{"compound": "Ta2Se", "space_group": "P4/nmm, No. 129", "method": "r2SCAN meta-GGA", "electronic DOS in a window of about ±0.2 eV centered on the Fermi energy [states/eV per atom]": 0.647, "polarization-averaged intraband plasma energy [eV]": 2.744, "in-plane Drude plasma frequency [eV]": 3.136, "Drude plasma energy ħω_p along the c axis [eV]": 1.706, "orientation-averaged ρλ product [10⁻¹⁶ Ω m²]": 19.79, "ab-plane ρ × λ [10⁻¹⁶ Ω m²]": 15.77}
{"compound": "MgLaCuZn", "space_group": "F-43m, No. 216", "method": "SCAN", "electronic DOS in a window of about ±0.2 eV centered on the Fermi energy [states/eV per atom]": 0.490, "⟨v_F⟩ [10⁵ m/s]": 4.641}
{"compound": "Nb3In", "space_group": "Pm-3n", "method": "HSE06 hybrid DFT", "electronic DOS in a window of about ±0.2 eV centered on the Fermi energy [states/eV per atom]": 1.243}
{"compound": "CoPt2", "space_group": "Immm", "method": "HSE06 hybrid DFT", "electronic DOS in a window of about ±0.2 eV centered on the Fermi energy [states/eV per atom]": 0.424, "spin polarisation in the vicinity of the Fermi level [%]": -13.69, "highest spin moment of any atom [μB]": 2.451}
{"compound": "Hf2SiC", "space_group": "P63/mmc", "system": "on the lattice of Hf2SiN", "method": "HSE06 hybrid DFT", "electronic DOS in a window of about ±0.2 eV centered on the Fermi energy [states/eV per atom]": 0.229}
{"compound": "LaNi2Ga", "space_group": "R-3m, No. 166", "method": "r2SCAN+SOC", "electronic DOS in a window of about ±0.2 eV centered on the Fermi energy [states/eV per atom]": 0.715}
{"compound": "B2 PtAl", "method": "rVV10+SOC", "electronic DOS in a window of about ±0.2 eV centered on the Fermi energy [states/eV per atom]": 0.364, "⟨v_F⟩ [10⁵ m/s]": 8.751}
{"compound": "TiTa2Mo6", "space_group": "P-31m, No. 162", "method": "LAK", "electronic DOS in a window of about ±0.2 eV centered on the Fermi energy [states/eV per atom]": 0.692}
{"compound": "TiPdGe", "space_group": "P-62m, No. 189", "method": "N12", "electronic DOS in a window of about ±0.2 eV centered on the Fermi energy [states/eV per atom]": 0.498}
{"compound": "Mo5W", "space_group": "P4/mmm, No. 123", "system": "in the Ta5W lattice", "method": "GAM", "electronic DOS in a window of about ±0.2 eV centered on the Fermi energy [states/eV per atom]": 0.616}
{"compound": "omega-Nb", "space_group": "P6/mmm", "method": "revTPSS", "electronic DOS in a window of about ±0.2 eV centered on the Fermi energy [states/eV per atom]": 0.994, "⟨v_F⟩ [10⁵ m/s]": 4.500}
{"compound": "Cd2STe", "space_group": "R-3m, No. 166", "system": "at a pressure of 2 GPa", "method": "r2SCAN meta-GGA", "electronic DOS in a window of about ±0.2 eV centered on the Fermi energy [states/eV per atom]": 0.197, "⟨v_F⟩ [10⁵ m/s]": 4.790}